Simulation summary

At the LDA level, WMoTe4 (P-6m2) shows a calculated bandgap energy of 0.73 eV.